Calculated properties

formula	symmetry	case	method	result
Li7CuGa8Te16	P-4	interstitial H	r2SCAN, against HSE06's band edges	donor level below the CBM 1.03 eV; acceptor CTL w.r.t. VBM 1.09 eV; depth ΔE of the deepest defect level from the closer of E$_c$ and E$_v$ 1.03 eV; defect formation energy of interstitial hydrogen in the +1 charge state for E$_F$ at the top of the valence band 0.79 eV
zircon-type ThSiO$_4$	-	nitrogen replacing oxygen	r2SCAN, against HSE06's band edges	donor level below the CBM 5.39 eV; acceptor CTL w.r.t. VBM 2.51 eV; depth of the deepest energy level introduced by nitrogen 2.51 eV
MgZnTiO4	P4122	Co on Mg's site	r2SCAN, against HSE06's band edges	donor level below the CBM 1.88 eV; acceptor CTL w.r.t. VBM 3.83 eV; depth of the deepest energy level introduced by cobalt 1.88 eV
monoclinic ordered BeGe$_{0.5}$Si$_{0.5}$As$_2$	Pc, #7	hydrogen interstitial	r2SCAN, against HSE06's band edges	donor level below the CBM 0.59 eV; acceptor CTL w.r.t. VBM 0.48 eV; depth ΔE of the deepest defect level from the closer of E$_c$ and E$_v$ 0.48 eV; defect formation energy of interstitial hydrogen in the +1 charge state for E$_F$ at the top of the valence band 1.56 eV
triclinic TlAlAs$_2$S$_5$	P1, #1	germanium replacing arsenic	r2SCAN, against HSE06's band edges	donor level below the CBM 1.27 eV; acceptor CTL w.r.t. VBM 1.19 eV; depth ΔE of the deepest defect level from the closer of E$_c$ and E$_v$ 1.19 eV
monoclinic AlHf$_2$TaO$_8$	P2, #3	nickel interstitial	r2SCAN, against HSE06's band edges	donor level below the CBM 1.01 eV; depth ΔE of the deepest defect level from the closer of E$_c$ and E$_v$ 1.92 eV
HgBe2Te3	Cmc21	interstitial H	r2SCAN+rVV10, against HSE06's band edges	donor level below the CBM 1.45 eV; acceptor CTL w.r.t. VBM 0.36 eV; depth ΔE of the deepest defect level from the closer of E$_c$ and E$_v$ 0.36 eV; defect formation energy of interstitial hydrogen in the +1 charge state for E$_F$ at the top of the valence band 1.39 eV
tetragonal Zn$_5$In$_4$Ga$_4$S$_{17}$	I-4, #82	antimony replacing sulfur	r2SCAN+rVV10, against HSE06's band edges	donor level below the CBM 1.77 eV; Sb acceptor level above the valence band maximum 1.85 eV; depth ΔE of the deepest defect level from the closer of E$_c$ and E$_v$ 1.13 eV